{"compound": "CsFe(CN)3", "space_group": "No. 225", "method": "r²SCAN+rVV10", "V/N [Å³/atom]": 15.3}
{"compound": "(10-11)-oriented LiZr2Te3 surface", "space_group": "No. 194", "method": "r²SCAN+rVV10", "remark": "perhaps lowered by a distortion", "surface energy γ [J/m²]": 0.66}
{"compound": "CrB-type ZrSi", "method": "DFT (r2SCAN)", "net magnetic moment μ [μB per atom]": 0.00}
{"compound": "beryllium-doped c-BN with a doping level of 10^19.3/cm³, grown in a hydrogen ambient at 10^0 bar (T_growth = 1700 °C, anion share = 1)", "method": "r²SCAN", "remark": "hydrogen from H2 or its compound with the anion, whichever gives it the lower chemical potential", "log10 hole carrier concentration (cm-3)": 18.70, "log10 of the solid solubility limit in atoms/cm³": 19.79, "dopant supersaturation [eV]": -0.395}
{"compound": "HS–Si(O)–NH–Si–CN dimer under +0.5% strain", "method": "DFT (PBE)", "strain plus steric repulsion energy [eV per dimer]": 1.05}
{"compound": "C15 LaPt2", "space_group": "Fd-3m", "system": "(100) surface, another cut", "method": "DFT (PBE)", "surface energy γ [J/m²]": 1.38}
{"compound": "(2 0 1)-oriented Cs2PdCl2F2 surface", "space_group": "No. 65", "method": "r²SCAN+rVV10", "χ (semilocal DFT) [eV]": 3.97, "ionisation energy I at the semilocal level [eV]": 5.95}
{"compound": "Sr3SbBO3", "space_group": "No. 194", "method": "r²SCAN+rVV10", "computed minimum direct band gap [eV]": 2.63}
{"compound": "LaCoSi", "space_group": "P4/nmm", "system": "no spin", "method": "DFT (PBE)", "V/N [Å³/atom]": 20.2}
{"compound": "(1 1 0)-oriented ordered Cd0.5Zn0.5O surface", "space_group": "No. 122", "method": "r²SCAN+rVV10", "ionization potential [eV]": 5.84}
{"compound": "beta-BeO", "method": "r²SCAN+rVV10", "net magnetic moment μ [μB per atom]": 0.00}
{"compound": "LuSF", "space_group": "No. 166", "method": "hybrid DFT (HSE06)", "E_f [eV/atom]": -3.11}